{"compound": "Ru(0001), with a quarter layer of O in hcp hollows (2×2)", "system": "band of the antisymmetric C-H stretch of CH3 bonded to C (the higher in wavenumber of 2 such; one mode per cell) at the reacting site after the step ZnEt2 → ZnEt* + Et*, 1.0 nm² cell", "method": "PBEsol", "remark": "such values missed their lab check in r2SCAN+rVV10; the product may have lower forms", "ν̃_harm [cm^-1]": 3026}
{"compound": "hydroxylated monoclinic HfO2(-111), with 2.3 terminal OH and 2.3 bridging OH per nm²", "system": "band of the antisymmetric Hf-O stretch of O bonded to three Hf and Mo (mixed with the Hf-O stretch of O bonded to Hf and Mo; Mo-O stretch of O bonded to three Hf and Mo; one mode per cell) at the reacting site before the step O-MoO2Cl* + H2O → O-MoO2(OH)* + HCl (earlier: MoO2Cl2 binds at O-H and loses Cl as HCl), 1.3 nm² cell", "method": "rev-vdW-DF2", "remark": "such values missed their lab check in r2SCAN+rVV10; less sure, as it couples to atoms that were held", "ν̃_harm [cm^-1]": 522}
{"compound": "hydroxylated m-ZrO2(001) (7.5 μ-OH per nm²)", "system": "band of the bend of OH bonded to two Zr (the highest in wavenumber of 4 such; one mode per cell) at the reacting site after the step O-H* + MoO2Cl2 → O-MoO2Cl* + HCl, cell area 1.1 nm²", "method": "rev-vdW-DF2", "remark": "such values missed their lab check in r2SCAN+rVV10; the product may have lower forms", "ν̃_harm [cm^-1]": 1138}
{"compound": "bare β-Si3N4(0001)", "system": "band of the C-H stretch of CH3 bonded to two Si (the highest in wavenumber of 3 such; one mode per cell) at the reacting site after the step SiMe3(NMe2) → SiMe3* + NMe2*, 1.5 nm² cell", "method": "r2SCAN+rVV10", "remark": "such values missed their lab check in r2SCAN+rVV10; the product may have lower forms", "ν̃_harm [cm^-1]": 3140, "Morse estimate of the anharmonic vibrational wave number [cm^-1]": 2925, "vibrational wavenumber in the harmonic approximation with hydrogen exchanged for deuterium [cm^-1]": 2319}
{"compound": "α-cristobalite SiO2(101) slab bearing 4.9 single silanols (≡Si-OH) per square nanometer of surface", "system": "band of the B-O stretch of O bonded to B and Hf (mixed with the B-O stretch of O bonded to B and Si; one mode per cell) at the reacting site after the step B-O-H* + Hf(NMe2)4 → B-O-Hf(NMe2)3* + HNMe2 (earlier: BCl3 binds at O-H and loses Cl as HCl, then H2O replaces the grafted group's Cl with OH, releasing HCl (twice)), cell area 1.6 nm²", "method": "r2SCAN+rVV10", "remark": "such values missed their lab check in r2SCAN+rVV10; the product may have lower forms", "ν̃_harm [cm^-1]": 1375, "vibrational wavenumber in the harmonic approximation with hydrogen exchanged for deuterium [cm^-1]": 1363}
{"compound": "amorphous InGaZnO4 surface with 6.9 OH groups per nm²", "system": "band of the Ga-O stretch of OH bonded to Ga (the higher in wavenumber of 2 such; one mode per cell) at the reacting site before the step O-H* + MoO2Cl2 → O-MoO2Cl* + HCl, cell area 1.2 nm²", "method": "rev-vdW-DF2", "remark": "such values missed their lab check in r2SCAN+rVV10; one small patch, and a learned potential made the glass", "ν̃_harm [cm^-1]": 641}
{"compound": "cubic Y2O3", "space_group": "Ia-3", "system": "Al on Y's site next to F on O's site, charge -1, C1 symmetry, local vibrational mode: the highest of 2", "method": "RPBE at r2SCAN's lattice", "remark": "its lab check passed, but had no case like this; the structure may be metastable in r2SCAN", "ν_harm [cm^-1]": 645}
{"compound": "Si(100)-(2×1), with one H on each dimer atom", "system": "band of the bend of SiH bonded to three Si (10 modes per cell) at the reacting site before the step Si-H* + Hf(MeCp)2Me(OMe) → Si-Hf(MeCp)2(OMe)* + CH4, 1.2 nm² cell", "method": "r2SCAN+rVV10", "intensity-weighted centroid of the harmonic frequencies [cm^-1]": 618, "vibrational wavenumber in the harmonic approximation with hydrogen exchanged for deuterium [cm^-1]": 456}
{"compound": "ZB InP", "system": "complex of a phosphorus-on-indium antisite defect and a phosphorus-on-indium antisite defect, charge 0, C1 symmetry, local vibrational mode: the highest of 15 found about its light atoms", "method": "RPBE at r2SCAN's lattice", "remark": "further local modes may be missing", "harmonic mode frequency ω (64-site supercell, Brillouin zone sampled at one point) [cm^-1]": 426}